Q: What does RPBE give for W at the Rh(111)/3C-SiC(111) coincidence interface with Si-terminated SiC (areal solute density 1/0.75 nm⁻², commensurate 4:3 surface cells, θ = 30°, ε(SiC) = 0.7%, 0.7%) (remark: the same calculation in r2SCAN missed its lab check; an idealized interface, with no sites tried inside the SiC; the conductor would break within itself first)?
A: The ΔW_sep per solute atom (Rice-Wang), solute on the Rh fracture surface, negative for embrittlement is -0.28 eV.

Task: estimate the ωB97M-V//r²SCAN+rVV10 result for the reaction Ga(CF3COO)* + CF3COOH(g) → Ga(CF3COO)2* + H* (on O) at a top Ga atom (originally bonded to 3 O) on bare (010) face of beta-phase Ga2O3 (in-plane supercell area: 1.37 nm2) (remark: not checked against measurements; a state may be metastable; the surface is metastable, as it has a lower form).
Answer: ligand uptake energy (negative = exothermic) -3.18 eV

Task: estimate the ωB97X-D3(BJ) result for the gas-phase ligand exchange MoH2Cp2 + Al(CH3)2Cl → MoHCp2Cl + AlH(CH3)2.
Answer: singlet TS entropy relative to isolated reactants (T = 298 K, p = 1 bar) -187.8 J/(mol K) and vibrational zero-point component of Δ‡H on the singlet PES referenced to the separated reactants 1.2 kJ/mol

Q: What does HSE06 give for Ti on Si's site in beta-Si3N4 in P63/m (charge -2, spin 1, about Cs symmetry, nucleus: Ti with 5 N at 1.96 to 2.67 Å, part of the defect and with the most spin) (remark: transition-metal guests' couplings missed their lab check; much of the isotropic part may be the PAW potential's error; the orbital term is left out, and may be large)?
A: The ⁴⁷Ti isotropic hyperfine coupling constant is 30.3 MHz.

Task: estimate the CCSD(T)//ωB97X-D3(BJ) result for electron-impact cracking of CuCl(NH3) gas to CuCl⁺ + NH3 + 2e⁻ (remark: not checked against measurements).
Answer: 0 K thermochemical threshold energy 12.05 eV

Q: What does HISS give for scandium at the silicon position (Sc_{Si}) in 4H-CSi in P6_3mc, No. 186 (quasi-cubic Si site, spin moment 1 μB in charge state 0 and 0 μB in charge state -1) (remark: such values missed their lab check)?
A: The vertical emission energy for radiative electron capture at charge state 0 is 2.45 eV, the vertical excitation energy from the defect level to the CBM, initial charge state -1 is 3.46 eV, the classical (Franck-Condon) emission energy for radiative hole capture at charge -1 is 0.22 eV and the vertical photoionization energy for hole emission from charge state 0 is 1.23 eV.

Task: estimate the r2SCAN result for a lattice vacancy complexed with oxygen at an interstitial site (v_{Si}–O_{i}) in Si (lowest-energy configuration for each charge state).
Answer: relaxation volume ΔV_rel of the 0 charge state -13.3 Å^3, lowest (most negative or least positive) strain derivative of the formation energy among defect orientations, (001) biaxial tension, q = 0 1 meV/%, upper bound over defect orientations of the formation energy change per unit tensile biaxial strain in the (001) plane, defect charge 0 302 meV/%, strain derivative of the defect formation energy for uniaxial stress along [110] (tensile strain positive), charge state 0, minimum over defect orientations 1 meV/% and rate of change of the formation energy with uniaxial-stress tensile strain along [110], q = 0, highest value over orientations 146 meV/%

Q: What does LAK on r²SCAN geometries give for an O atom (bonded to 1 In and 3 Zn; 2.96 Å from the defect) at an O vacancy holding one H (charge +1; as H on metal; the missing O was bonded to 4 In; nearest metals In at 1.9 Å, In at 2.3 Å, In at 2.3 Å, In at 2.4 Å and In at 3.8 Å) in amorphous In-Ga-Zn oxide (In:Ga:Zn = 5:1:6) (remark: such values missed their lab check; a learned potential made the glass)?
A: The ¹⁷O quadrupole coupling C_Q (eQV_zz/h) is -2.37 MHz.

Q: What does rev-vdW-DF2 give for CH2CHCHC_ad → CHCHCHC_ad + H_ad on Al-terminated γ-TiAl (110) (remark: this method missed its lab check)?
A: The reaction barrier measured from the adsorbed reactant is 0.59 eV.

Task: estimate the transition-state theory on optB88-vdW//r²SCAN+rVV10 (no better than guessing on published processes) result for the initial uptake of tetrakis(dimethylamido)hafnium after the inhibitor (dimethylamino)trimethylsilane (100 Pa; a full layer wherever it stays) on bare W(110) versus bare amorphous Al2O3 (precursor partial pressure 10 Pa) (remark: r2SCAN+rVV10 missed its lab check on sticking probabilities; first steps on ideal surfaces, not a film's selectivity; one patch of a glass that a learned potential made; the limits are for a further step that takes 1 s or no time; this approach missed its lab check on selectivity; uptake on W(110) may be too high; uptake on bare Al2O3 may be too high).
Answer: lower limit of log10 of the uptake rate on W(110) over that on bare Al2O3 (150 °C) -11.0, lower limit of log10 of the uptake rate on W(110) over that on bare Al2O3 (250 °C) -3.7, lower limit of log10 of the uptake rate on W(110) over that on bare Al2O3 (350 °C) -3.4, upper limit of log10 of the uptake rate on W(110) over that on bare Al2O3 (150 °C) -2.2, upper limit of log10 of the uptake rate on W(110) over that on bare Al2O3 (250 °C) 0.3 and upper limit of log10 of the uptake rate on W(110) over that on bare Al2O3 (350 °C) 2.0

Q: What does LAK on r²SCAN geometries give for an O atom (bonded to 2 In and 1 Ga; 2.22 Å from the defect) at interstitial H (charge +1; as a hydroxyl; nearest metals In at 2.5 Å, Zn at 2.6 Å, In at 2.6 Å, Zn at 2.7 Å and Ga at 2.9 Å) in a-InGaZnO4 (low density, 5.53 g/cc) (remark: such values missed their lab check; a learned potential made the glass; includes a lasting rearrangement of the glass)?
A: The ¹⁷O quadrupole coupling C_Q (eQV_zz/h) is 5.21 MHz.

Task: estimate the HSE06 on r²SCAN geometries result for an In atom (neighbours O at 2.12, 2.15, 2.18, 2.20, 2.26 and 2.34 Å; nearest metal Ga at 3.05 Å; 4.8 Å from the defect) at an O vacancy (charge +1; the missing O was bonded to 1 In and 2 Ga; nearest metals Ga at 1.7 Å, Ga at 1.8 Å, In at 2.5 Å, In at 3.5 Å and In at 3.8 Å) in amorphous In-Ga oxide (In:Ga = 1:1) (remark: a learned potential made the glass; this form is never the stable one in HSE06).
Answer: s-like net spin within the atom's PAW radius 0.002 electrons, spin-up minus spin-down p occupancy of the atom's PAW sphere 0.001 electrons and d-projected spin population within the atomic PAW sphere 0.001 electrons